Calculated properties

DFT-PBEsol predicts that potassium hexabromotitanate(IV) (K₂TiBr₆) (I4/m, tetragonal) has a shear modulus (Hill average) of 4.98 GPa, a Young's modulus (Hill average) of 13.29 GPa, an elastic constant C11 of 23.44 GPa, an elastic constant C12 of 5.06 GPa and an elastic constant C13 of 11.04 GPa.
PET-OMAD-S (machine-learned potential) gives CaMg₂S₃ (C2/m, monoclinic) a shear modulus (Hill average) of 44.49 GPa, a Young's modulus (Hill average) of 109.7 GPa, a highest zone-centre vibration of the computed cell of 324.2 cm⁻¹, an energy relative to the Immm order of -8.703 meV/atom, a Poisson's ratio (Hill average) of 0.233 and a longitudinal speed of sound in a polycrystal of 6.885 km/s.
GFN1-xTB (tight binding) gives Sn₃Si₄Ge₇ (R3m, rhombohedral) (ordered, space group R3m, 29% unlike pairs) a shear modulus (Hill average) of 28.41 GPa, a Young's modulus (Hill average) of 74.59 GPa, an elastic constant C11 of 105.8 GPa, an elastic constant C12 of 47.22 GPa, an elastic constant C13 of 42.42 GPa and an elastic constant C33 of 122.9 GPa.
DFT-PBEsol predicts that CaSn2Te3 (Immm) has a shear modulus (Hill average) of 25.48 GPa, a Young's modulus (Hill average) of 64.27 GPa, a Poisson's ratio (Hill average) of 0.261, a longitudinal speed of sound in a polycrystal of 3.683 km/s and a transverse speed of sound in a polycrystal of 2.094 km/s.
PET-OMat-S (machine-learned potential) predicts that SnGe₅Se₆ (P2/m, monoclinic) has a shear modulus (Hill average) of 31.06 GPa, a Young's modulus (Hill average) of 78.15 GPa, a Poisson's ratio (Hill average) of 0.258, a longitudinal speed of sound in a polycrystal of 4.122 km/s, a transverse speed of sound in a polycrystal of 2.354 km/s and an elastic Debye temperature of 271.6 K.
hybrid DFT (HSE06) predicts that SrLi₂Cu (Cmcm, orthorhombic) has a shear modulus (Hill average) of 11.19 GPa, a Young's modulus (Hill average) of 28.30 GPa, a Poisson's ratio (Hill average) of 0.264, a longitudinal speed of sound in a polycrystal of 3.576 km/s, a transverse speed of sound in a polycrystal of 2.025 km/s and an elastic Debye temperature of 229.0 K.
PET-OMat-S (machine-learned potential) gives Pd₁₂AuPb₃ (P4/mmm, tetragonal) a shear modulus (Hill average) of 37.42 GPa, a Young's modulus (Hill average) of 102.5 GPa, an elastic constant C11 of 163.4 GPa, an elastic constant C12 of 114.6 GPa, an elastic constant C13 of 115.9 GPa and an elastic constant C33 of 159.6 GPa.
MACE-MPA-0 (machine-learned potential) gives Ba2HfNbSe6 (P4/mmm) a shear modulus (Hill average) of 22.33 GPa, a Young's modulus (Hill average) of 59.54 GPa, an elastic constant C11 of 102.9 GPa, an elastic constant C12 of 38.95 GPa, an elastic constant C13 of 38.14 GPa and an elastic constant C33 of 99.47 GPa.